## BaCr$_{4}$O$_{9}$ in P$\bar{6}$c2
PBE+U results
energy of formation: -2.18 eV per atom

## zinc-blende BP in F-43m
PET-OMat-S (machine-learned potential) results
energy of formation: -0.42 eV per atom
lab value: formation enthalpy -115.5 kJ/mol, or -0.5985 eV/atom (cubic, 298 K)

## HfSnSi2O8 in P3
DFT (PBE) results
energy of formation: -2.51 eV per atom

## InScSTe$_{2}$, 2D sheet
DFT (PBE) results
remark: doubtful: it includes the strain energy of another functional's geometry
energy of formation: -0.86 eV per atom

## Ca$_{2}$In$_{3}$As$_{3}$ in P4mm
DFT (r2SCAN) results
remark: doubtful: it includes the strain energy of another functional's geometry
energy of formation: -0.51 eV per atom

## InGaAl2N4 in Pm
PET-OMat-S (machine-learned potential) results
energy of formation: -0.80 eV per atom

## zinc-blende SiGe in F-43m
r2SCAN+rVV10 results
energy of formation: 0.02 eV per atom

## Sc$_{3}$Zr$_{2}$N$_{3}$O$_{4}$ in Immm
DFT (LDA) results
remark: doubtful: it includes the strain energy of another functional's geometry
energy of formation: -2.64 eV per atom